DFT results

| Formula | System | Method | Remark | Result |
|---|---|---|---|---|
| a-Al2O3 with an OH site density of 7.2 sites/nm² | inhibitor layer of 2,2,6,6-tetramethyl-3,5-heptanedione (enol) (bound by Hthd + OH* → C11H19O2* + H2O), 1.11 nm² cell | ωB97M-V//r²SCAN+rVV10 | r2SCAN+rVV10 missed its lab check on layers' densities and losses; one patch of a glass that a learned potential made; the slab has a lower form | saturation coverage (until sites run out or further molecules gain over 1.0 eV less than the first) 1.8 molecules per nm² |
| process e⁻ + SiCl2(OH) → SiCl2⁻ + OH (DEA, gas phase) | - | CCSD(T)//ωB97X-D3(BJ) | not checked against measurements | thermochemical threshold energy at 0 K 2.38 eV |
| [LaF3(H2O)5]⁰(aq) | distorted dodecahedral, singlet | B3LYP-D4/C-PCM with no outer waters | - | O-H bond length of the most positive H 0.970 Å; zero-point energy 320.1 kJ/mol; coordination number of La 8 |
| vapor-phase conversion of TiCl4 and AlI3 into TiCl3I and AlClI2 by exchange of ligands | - | CCSD(T)//ωB97X-D3(BJ) | not checked against measurements | reaction enthalpy at 298 K -4.2 kJ/mol |
| GeH4 on the unpassivated, Ti-terminated (111) surface of TiN | coverage 1.08 per nm², reacted: split into GeH (on Ti) and 3 × H (on Ti), 3 Ge-H bonds opened | r²SCAN+rVV10 | may include a change of the slab's magnetic state; the slab's magnetism is unchecked; the slab's magnetism is probably much exaggerated | net Bader charge on the adsorbate's original atoms -3.20 e; work function change on adsorption 0.05 eV; magnitude of the adsorbate's Hirshfeld spin moment 0.04 μB |
| formation of cyclo[CH(Si)CHCHCHCH]* and Cl* from cyclo[CH(SiCl)CHCHCHCH]* on the Si termination of IrSi(011) (lattice constants b < a < c) | - | rev-vdW-DF2 | this method missed its lab check; the saddle is mainly another motion than the bond's breaking | activation barrier from the adsorbed reactant 0.74 eV |
| Ce-doped polar orthorhombic Hf0.5Zr0.5O2 (Pca2₁) with Ce on 6.25% of cation sites | (111) film at 0% biaxial strain, one quasi-random Hf15Zr15Ce2O64 cell, single domain, axis 1 the long one and 3 along the polarization as counted from fluorite | r²SCAN+rVV10 | not checked against measurements | elastic constant C44 89 GPa; elastic constant C55 88 GPa; elastic constant C66 126 GPa |
| amorphous SiBCN with 8% H (modelled as Si28B24N54C8H10) | reaction B-N + H2 → B-H + H-N of one molecule with one B-N bond, at one 1.46 Å bond picked for a low transition state, with the attacked B bonded to 1 N and 2 C, and the leaving N to 1 B and 2 Si at angles of 98° and 130° to the bond | r²SCAN+rVV10 | the glass is a bond-switching model; this glass's gap and easiest reactions may be those of defects; the attacked bond doesn't fully break | zero-point correction to the transition-state energy (relative to the free gas and the empty glass) 0.16 eV; zero-point correction to the reaction energy (from the free gas and the empty glass) 0.32 eV |
| gas-phase reaction Zr(NMe2)3(iPr-amd) → Zr(NMe2)3 + iPr-amd | iPr-amd: N,N'-diisopropylacetamidinato | a collision-limit estimate on ωB97M-V//PBE0-D3(BJ) | not checked against measurements | log10 of an upper bound on the high-pressure rate constant in s⁻¹ (200 °C) -29.7; log10 of an upper bound on the high-pressure rate constant in s⁻¹ (300 °C) -20.8; log10 of an upper bound on the high-pressure rate constant in s⁻¹ (400 °C) -14.6 |
| a free-standing (110) film of 5 cation layers cut from polar orthorhombic (Pmn21) HfO2 | indexed on a 3.4 × 5.1 × 3.8 Å cell, with 2 H2O taken up on each face per 47 Å² cell | PBEsol on r²SCAN+rVV10 geometries | the same calculation in r2SCAN+rVV10 missed its lab check | surface energy (mean of both faces, relative to the crystal and free H2O at 0 K) 0.3 J/m2; energy change from the bare film (per H2O taken up, negative if favorable) -1.480 eV |
| the gas-phase ion-pair formation e⁻ + SiMe2(NMe2)2 → SiMe(NMe2)2⁺ + CH3⁻ + e⁻ | - | B2GP-PLYP-D3(BJ)//ωB97X-D3(BJ) | not checked against measurements | thermochemical threshold energy at 0 K 8.92 eV |
| SiO2(101) (α-cristobalite, 4.9 single silanols/nm²) | reaction O-GaMe2* + NH2 → O-GaMe(CH2)* + NH3 (hydrogen abstraction by a radical; following O-H* + GaMe3 → O-GaMe2* + CH4; the grafted Ga is bonded to one O and one OH of the surface), 1.63 nm² cell | r²SCAN+rVV10 | - | highest occupied level of the slab (before the step, relative to vacuum) -6.75 eV; lowest unoccupied level of the slab (before the step, relative to vacuum) -1.49 eV; change in the cell's outward dipole (at the transition state, from the surface before the step) 0.07 e Å |